First-principles data

## LiScTe2 (R3m, no. 160)
revPBE results
V/N: 36 Å3/atom

## AlGa2N3 (Cmc21, no. 36)
DFT-PBE results
mass per unit volume: 5.071 g cm⁻³
average distance from each atom to its closest neighbor: 1.922 Å
unit-cell edge length a: 9.561 Å
b-axis length: 5.517 Å
cell parameter along the c axis: 5.176 Å
average distance between Ga and its 4 nearest neighbours: 1.972 Å